First-principles data

With r2SCAN+D3(BJ), we obtain for HfZrTi2S4Se4 [C2/m] a Zr–neighbour distance averaged over the 6 closest atoms of 2.620 Å and a Hf–neighbour distance averaged over the 6 closest atoms of 2.603 Å.